{"formula": "Ti3Pd4", "sg": "I4/mmm, No. 139", "xc": "PET-OMAD-S (machine-learned potential)", "formation energy from the elements [eV/atom]": -0.6}